According to SOGGA11, orthorhombic Hf₂SiNi₄Ge₄ in Immm, #71 has a density of states within about 0.4 eV of the Fermi energy of 0.457 states/eV per atom.
At the HISS level, orthorhombic Hg₈SeTe₇ in Pmm2, #25 shows a mean atomic volume of 34 Å^3/atom.
At the PBEsol level, hexagonal Pd₃Co in P6₃/mmc, #194 shows a bulk modulus B of 204 GPa.
According to r2SCAN, rhombohedral Al₃Ga₅P₈ in R3m, #160 has a hole eff. mass (directional harmonic avg.) of 0.328 mₑ.
According to LDA, SrGeF6 in R-3m (remark: doubtful: it includes the strain energy of another functional's geometry) has a ΔH_f of -3.3 eV/atom.
At the LDA level, rhombohedral Pt₂Nb₃Ti₃ in R32, #155 shows a density of states within about 0.2 eV of the Fermi energy of 0.659 states/eV per atom.
According to r2SCAN, rhombohedral AlInO₃ in R3c, #161 has an ε_s of 13.
According to r2SCAN, InGaTe2 in P3m1 has a hole eff. mass (directional harmonic avg.) of 0.216 mₑ.
At the r2SCAN level, monoclinic TaTiO₄ in P2₁/c, #14 shows a maximum local spin moment of 0.796 μ_B.
At the MN12-SX level, tetragonal Au₂AsPO₈ in P4̄, #81 shows a computed minimum direct band gap of 4.096 eV.
At the PET-MAD-S 1.6 (machine-learned potential) level, Hg3SnPb2As3Sb3 in Cm shows a lowest optical-branch frequency at the BZ center (negative for an imaginary mode) of 25.03 cm-1.
At the rVV10 level, monoclinic C₄H₅N₂O₃P in P2₁/c, #14 (remark: doubtful) shows a hole eff. mass (directional harmonic avg.) of 2.648 mₑ.